{"formula": "amorphous In-Ga-Zn-O (In:Ga:Zn = 1:3:6)", "case": "O atom (of a hydroxyl; neighbours Ga at 1.87 Å (which has 5 O), Zn at 2.05 Å (4 O); H at 1.022 Å; 1.02 Å from the defect) at interstitial H (charge +1; as a hydroxyl; nearest metals Ga at 2.4 Å, Ga at 2.5 Å, Zn at 2.6 Å, Zn at 2.7 Å and Ga at 2.9 Å)", "xc": "LAK ΔSCF on r²SCAN geometries", "remark": "a learned potential made the glass; without the cell's charged background, about 0.2 eV higher per unit of positive charge", "O 1s XPS binding energy shift vs. the mean over O atoms in the defect-free film [eV]": 1.33}
{"formula": "InN (space group P6_3mc) doped with 8.9×10²⁰ cm⁻³ of C replacing 2.78% of the In atoms", "case": "periodic neutral doping, host r2SCAN lattice, single mirror plane at the site, without spin-orbit coupling", "xc": "DFT (r2SCAN)", "remark": "the same calculation in HSE06 missed its lab check", "Moss–Burstein shift from rigid-band filling of the pure host to the same electron concentration [eV]": 1.741, "optical mass for the same number of electrons added to the frozen bands of the undoped host [mₑ]": 0.426, "bare plasma frequency ωp of the pristine host under rigid-band n-type doping to the same carrier density [eV]": 1.70}
{"formula": "single Bi adatom at a square-microfacet (A-type) step on the Zn(0001) surface", "xc": "RPBE", "step attachment energy at the ascending step edge, relative to the terrace (negative if bound to the step) [eV]": -0.837}
{"formula": "gaseous BHCl", "case": "name: chlorohydridoboron", "xc": "G0W0@ωB97X-D3(BJ)//ωB97X-D3(BJ)", "remark": "not checked against measurements", "binding energy of occupied level 7, counted from the highest, with levels of like energy grouped [eV]": 17.8, "binding energy of occupied level 8, counted from the highest, with levels of like energy grouped [eV]": 26.5}
{"formula": "amorphous In-Ga oxide (In:Ga = 1:1)", "case": "Ga atom (bonded to 5 O; 2.65 Å from the defect) at interstitial H (charge -1; as a hydroxyl; nearest metals Ga at 2.3 Å, Ga at 2.6 Å, In at 2.6 Å, Ga at 2.6 Å and In at 2.7 Å)", "xc": "DFT (r2SCAN)", "remark": "not checked against measurements; a learned potential made the glass; metals trap two of the electrons, and in HSE06 such forms are almost never as stable as charge +1; includes a lasting rearrangement of the glass; without the cell's charged background, about 0.2 eV higher per unit of positive charge; with the core hole its sign may differ", "ΔEB(Ga 1s, initial state) with respect to the pristine-film Ga average [eV]": 0.30, "initial-state contribution to the Ga 1s binding energy shift, referenced to the same atom with no defect present [eV]": 0.15}
{"formula": "V", "sg": "Im-3m", "case": "interstitial B, most stable site, B next to 6 V", "xc": "DFT (r2SCAN)", "remark": "run without spin, though r2SCAN would give the crystal moments", "B LVM energy (lowest of 3 modes, fixed host) [meV]": 69, "second-lowest of the three local vibrational mode energies of B (host atoms fixed) [meV]": 69, "highest of the three localised-mode energies of boron (frozen host) [meV]": 92}
{"formula": "low-density amorphous InGaZnO4 (5.53 g/cm³)", "case": "O atom (bonded to 1 In, 1 Ga and 1 Zn; 2.83 Å from the defect) (the lower in coupling of 2 such) at an O vacancy holding two H (charge 0; as two H on metals; the missing O was bonded to 3 In and 1 Ga; nearest metals Ga at 1.9 Å, In at 2.3 Å, In at 2.4 Å, In at 2.8 Å and Zn at 3.3 Å)", "xc": "HSE06 on r²SCAN geometries", "remark": "such values missed their lab check; a learned potential made the glass; includes a lasting rearrangement of the glass; the sign means little, as η is near 1", "¹⁷O quadrupolar coupling constant C_Q [MHz]": -5.03}
{"formula": "reaction Mo(N(CH3)2)4(g) + 32/13 BH3(g) → Mo(s) + 32/13 BH2N(CH3)2(g) + 8/13 HN(CH3)2(g) + 6/13 N2(g) + 24/13 CH4(g)", "xc": "ωB97M-V with measured sublimation enthalpies", "remark": "this method missed its lab check", "ΔH_298K for the reaction [eV]": -7.63}